Calculated properties

Crystal  Case  Method  Remark  Thermodynamic energy threshold E_thr at 0 K [eV]
gas-phase dissociative electron attachment e⁻ + Rh(C5Me5) → Rh + C5Me5⁻  -  r2SCAN-D4//ωB97X-D3(BJ)  not checked against measurements; a ground state's spin is unsure; an atom's spin-orbit lowering may be too small  1.75
gas-phase reaction e + (LiBr)2 → LiBr⁺ + LiBr + 2e (dissociative ionisation)  -  PBE0-D3(BJ)//ωB97X-D3(BJ)  not checked against measurements  11.09
InBrI⁻ formation by electron attachment to gas-phase InBr2I with loss of a neutral bromine atom  -  PBE0-D3(BJ)//ωB97X-D3(BJ)  not checked against measurements  -0.11
the gas-phase ion-pair formation e⁻ + TaHCl3 → TaCl3⁺ + H⁻ + e⁻  -  PBE0-D3(BJ)//ωB97X-D3(BJ)  not checked against measurements  9.73
gas-phase dissociative electron attachment e⁻ + GaMe2(AsH3) → GaMe(AsH3) + CH3⁻  -  PBE0-D3(BJ)//ωB97X-D3(BJ)  not checked against measurements  1.66
gas-phase dissociative electron attachment e⁻ + TaCl3(OiPr) → TaCl3⁻ + OiPr  -  PBE0-D3(BJ)//ωB97X-D3(BJ)  not checked against measurements; a ground state's spin is unsure  3.16
gas-phase electron-impact dissociative ionization e + S(O)H → SO⁺ + H + 2e  -  B2GP-PLYP-D3(BJ)//ωB97X-D3(BJ)  not checked against measurements  12.65
gas-phase ion-pair formation e⁻ + GaMe2(vinyl) → GaMe2⁺ + C2H3⁻ + e⁻  -  B2GP-PLYP-D3(BJ)//ωB97X-D3(BJ)  not checked against measurements  8.90
the gas-phase dissociative electron attachment e⁻ + CH2FCN → CH2CN⁻ + F  parent molecule: fluoroacetonitrile  B2GP-PLYP-D3(BJ)//ωB97X-D3(BJ)  not checked against measurements  2.63
gas-phase ion-pair formation e⁻ + (SiH2O)3 → H5O3Si3⁺ (SMILES O1[SiH]O[SiH2]O[SiH2]1) + H⁻ + e⁻  parent molecule: cyclotrisiloxane  B2GP-PLYP-D3(BJ)//ωB97X-D3(BJ)  not checked against measurements  10.11
gas-phase dissociative electron attachment e⁻ + MoF5(SMe) → MoF5⁻ + SMe  -  PBE0-D3(BJ)//ωB97X-D3(BJ)  not checked against measurements  -1.85
gas-phase DEA channel BCl3(OH2) + e⁻ → BCl2(OH2)⁻ (as loosely bound fragments) + Cl  -  PBE0-D3(BJ)//ωB97X-D3(BJ)  not checked against measurements  3.43